Calculated properties

| formula | space group | system | theory | remark | result |
|---|---|---|---|---|---|
| Zr2CuSi4 | Cmcm | r2SCAN structure, axes c < a < b | LAK + Boltzmann transport with a constant relaxation time | the same calculation in r2SCAN missed its lab check on Hall coefficients for a constant mean free path; a component's sign depends on the scattering that is assumed; so anisotropic that a polycrystal's value can lie far from the mean | 295 K ordinary Hall coeff. (low field, B along a, − for electrons, + for holes) 7.88 ×10⁻¹⁰ m³/C; ordinary Hall coefficient R$_{0}$ at 295 K in a weak field parallel to b (negative for electron-like carriers) -0.411 ×10⁻¹⁰ m³/C; low-field ordinary Hall coefficient R$_{H}$ at 295 K for B ∥ c 11.8 ×10⁻¹⁰ m³/C; ordinary Hall effect (OHE) coefficient averaged over orientations at 295 K (weak field, negative for electrons) 6.42 ×10⁻¹⁰ m³/C |
| Ca5Pt3 | I4/mcm | r2SCAN structure | r²SCAN + Boltzmann transport with a constant relaxation time | this method missed its lab check on Hall coefficients for a constant mean free path | 295 K ordinary Hall coeff. (low field, B along a, − for electrons, + for holes) 2.81 ×10⁻¹⁰ m³/C; low-field ordinary Hall coefficient R$_{H}$ at 295 K for B ∥ c 2.49 ×10⁻¹⁰ m³/C; ordinary Hall effect (OHE) coefficient averaged over orientations at 295 K (weak field, negative for electrons) 2.70 ×10⁻¹⁰ m³/C |
| Li$_{2}$AgSn$_{2}$ | I4$_{1}$/amd | at the r2SCAN equilibrium geometry | LAK + Boltzmann transport with a constant mean free path | the same calculation in r2SCAN missed its lab check | 295 K ordinary Hall coeff. (low field, B along a, − for electrons, + for holes) 8.45 ×10⁻¹⁰ m³/C; low-field ordinary Hall coefficient R$_{H}$ at 295 K for B ∥ c 5.31 ×10⁻¹⁰ m³/C; ordinary Hall effect (OHE) coefficient averaged over orientations at 295 K (weak field, negative for electrons) 7.40 ×10⁻¹⁰ m³/C |
| LaRhSi$_{3}$ | I4mm | at the r2SCAN equilibrium geometry | r²SCAN + spin-orbit coupling + Boltzmann transport with a constant mean free path | the same calculation in r2SCAN missed its lab check | 295 K ordinary Hall coeff. (low field, B along a, − for electrons, + for holes) 0.490 ×10⁻¹⁰ m³/C; low-field ordinary Hall coefficient R$_{H}$ at 295 K for B ∥ c 2.27 ×10⁻¹⁰ m³/C; ordinary Hall effect (OHE) coefficient averaged over orientations at 295 K (weak field, negative for electrons) 1.08 ×10⁻¹⁰ m³/C |
| RbAu$_{5}$ | P6/mmm | at the r2SCAN equilibrium geometry | PBEsol + Boltzmann transport with a constant relaxation time | the same calculation in r2SCAN missed its lab check on Hall coefficients for a constant mean free path; a component's sign depends on the scattering that is assumed | 295 K ordinary Hall coeff. (low field, B along a, − for electrons, + for holes) 0.986 ×10⁻¹⁰ m³/C; low-field ordinary Hall coefficient R$_{H}$ at 295 K for B ∥ c -2.09 ×10⁻¹⁰ m³/C; ordinary Hall effect (OHE) coefficient averaged over orientations at 295 K (weak field, negative for electrons) -0.039 ×10⁻¹⁰ m³/C |
| CrB-type SrGe | - | geometry optimized at the r²SCAN level, axis convention c < a < b | r²SCAN + spin-orbit coupling + Boltzmann transport with a constant mean free path | the same calculation in r2SCAN missed its lab check; so anisotropic that a polycrystal's value can lie far from the mean | 295 K ordinary Hall coeff. (low field, B along a, − for electrons, + for holes) -18.6 ×10⁻¹⁰ m³/C; ordinary Hall coefficient R$_{0}$ at 295 K in a weak field parallel to b (negative for electron-like carriers) 7.98 ×10⁻¹⁰ m³/C; low-field ordinary Hall coefficient R$_{H}$ at 295 K for B ∥ c -17.7 ×10⁻¹⁰ m³/C; ordinary Hall effect (OHE) coefficient averaged over orientations at 295 K (weak field, negative for electrons) -9.44 ×10⁻¹⁰ m³/C |
| Hf$_{2}$NiP | P2$_{1}$/m | r2SCAN-relaxed structure, b < a < c | HSE06 + Boltzmann transport with a constant relaxation time | the same calculation in r2SCAN missed its lab check on Hall coefficients for a constant mean free path; a component's sign depends on the scattering that is assumed; so anisotropic that a polycrystal's value can lie far from the mean | ordinary Hall effect (OHE) coefficient averaged over orientations at 295 K (weak field, negative for electrons) 2.08 ×10⁻¹⁰ m³/C |
| IrGe$_{4}$ | P3$_{1}$21 | at the r2SCAN equilibrium geometry | r²SCAN + spin-orbit coupling + Boltzmann transport with a constant mean free path | the same calculation in r2SCAN missed its lab check; so anisotropic that a polycrystal's value can lie far from the mean | 295 K ordinary Hall coeff. (low field, B along a, − for electrons, + for holes) 5.61 ×10⁻¹⁰ m³/C; low-field ordinary Hall coefficient R$_{H}$ at 295 K for B ∥ c 46.9 ×10⁻¹⁰ m³/C; ordinary Hall effect (OHE) coefficient averaged over orientations at 295 K (weak field, negative for electrons) 19.4 ×10⁻¹⁰ m³/C |
| Pt5TlP | P4/mmm | r2SCAN structure | LAK + Boltzmann transport with a constant relaxation time | the same calculation in r2SCAN missed its lab check on Hall coefficients for a constant mean free path; a component's sign depends on the scattering that is assumed | 295 K ordinary Hall coeff. (low field, B along a, − for electrons, + for holes) 5.58 ×10⁻¹⁰ m³/C; low-field ordinary Hall coefficient R$_{H}$ at 295 K for B ∥ c 9.44 ×10⁻¹⁰ m³/C; ordinary Hall effect (OHE) coefficient averaged over orientations at 295 K (weak field, negative for electrons) 6.87 ×10⁻¹⁰ m³/C |
| HfSiSe | P4/nmm | r2SCAN structure | r²SCAN + Boltzmann transport with a constant mean free path | this method missed its lab check; so anisotropic that a polycrystal's value can lie far from the mean | 295 K ordinary Hall coeff. (low field, B along a, − for electrons, + for holes) -28.4 ×10⁻¹⁰ m³/C; low-field ordinary Hall coefficient R$_{H}$ at 295 K for B ∥ c 1.58 ×10⁻¹⁰ m³/C; ordinary Hall effect (OHE) coefficient averaged over orientations at 295 K (weak field, negative for electrons) -18.4 ×10⁻¹⁰ m³/C |
| NbSe$_{3}$ | P2$_{1}$/m | r2SCAN-relaxed structure, b < a < c | r²SCAN + Boltzmann transport with a constant relaxation time | this method missed its lab check on Hall coefficients for a constant mean free path; without dispersion, so weakly bound layers or chains may lie too far apart; so anisotropic that a polycrystal's value can lie far from the mean; numerically unsure, as it hardly conducts in one direction | ordinary Hall effect (OHE) coefficient averaged over orientations at 295 K (weak field, negative for electrons) -29.5 ×10⁻¹⁰ m³/C |
| SrSn3 | R-3m | r2SCAN structure | HSE06 + Boltzmann transport with a constant relaxation time | the same calculation in r2SCAN missed its lab check on Hall coefficients for a constant mean free path | 295 K ordinary Hall coeff. (low field, B along a, − for electrons, + for holes) 7.57 ×10⁻¹⁰ m³/C; low-field ordinary Hall coefficient R$_{H}$ at 295 K for B ∥ c 7.29 ×10⁻¹⁰ m³/C; ordinary Hall effect (OHE) coefficient averaged over orientations at 295 K (weak field, negative for electrons) 7.48 ×10⁻¹⁰ m³/C |
| antiperovskite La$_{3}$InN | Pm$\bar{3}$m | at the r2SCAN equilibrium geometry | r²SCAN + spin-orbit coupling + Boltzmann transport with a constant mean free path | the same calculation in r2SCAN missed its lab check; without dispersion, so weakly bound layers or chains may lie too far apart | ordinary R$_{H}$ at 295 K (low-field limit, negative if electron-like) -2.87 ×10⁻¹⁰ m³/C |
| β′-TaRu | - | at the r2SCAN equilibrium geometry | PBEsol + Boltzmann transport with a constant relaxation time | the same calculation in r2SCAN missed its lab check on Hall coefficients for a constant mean free path; the lattice has imaginary phonons at 295 K in one or more functionals; the mean Hall coefficient's sign depends on the scattering that is assumed | 295 K ordinary Hall coeff. (low field, B along a, − for electrons, + for holes) 0.240 ×10⁻¹⁰ m³/C; low-field ordinary Hall coefficient R$_{H}$ at 295 K for B ∥ c 0.387 ×10⁻¹⁰ m³/C; ordinary Hall effect (OHE) coefficient averaged over orientations at 295 K (weak field, negative for electrons) 0.289 ×10⁻¹⁰ m³/C |
| Sc$_{3}$OsC$_{4}$ | C2/m | relaxed using the r2SCAN functional, b the shortest axis and a the longest | r²SCAN + Boltzmann transport with a constant relaxation time | this method missed its lab check on Hall coefficients for a constant mean free path; may not be converged; so anisotropic that a polycrystal's value can lie far from the mean | ordinary Hall effect (OHE) coefficient averaged over orientations at 295 K (weak field, negative for electrons) 1.87 ×10⁻¹⁰ m³/C |
| CrB-type ZrPt | - | r²SCAN meta-GGA geometry, axes labelled b, c, a from longest to shortest | r²SCAN + Boltzmann transport with a constant relaxation time | this method missed its lab check on Hall coefficients for a constant mean free path; the lattice has imaginary phonons at 295 K in one or more functionals | 295 K ordinary Hall coeff. (low field, B along a, − for electrons, + for holes) -3.23 ×10⁻¹⁰ m³/C; ordinary Hall coefficient R$_{0}$ at 295 K in a weak field parallel to b (negative for electron-like carriers) -3.20 ×10⁻¹⁰ m³/C; low-field ordinary Hall coefficient R$_{H}$ at 295 K for B ∥ c -2.29 ×10⁻¹⁰ m³/C; ordinary Hall effect (OHE) coefficient averaged over orientations at 295 K (weak field, negative for electrons) -2.90 ×10⁻¹⁰ m³/C |